First-principles data

Within SCAN+rVV10, CSi3 (P-6m2) is found to have an average DOS within approximately ±0.2 eV of the Fermi level of 0.132 states/eV per atom.
AgAlS2 (C2) was studied in GGA-PBEsol, where its average Ag-site bond length (2 nearest neighbors) equals 2.467 Å.
Within r²SCAN, ordered LuGaSi0.5Ge1.5O7 (C2/m) is found to have an average distance from Lu to its 2 nearest neighbors of 2.223 Å and an average distance from Ga to its 2 nearest neighbors of 1.931 Å.
TaPt2SSe5 (P3m1) (+1.6% biaxial strain in the (0001) plane) was studied in HSE12+SOC, where its calculated Eg equals 0.0 eV.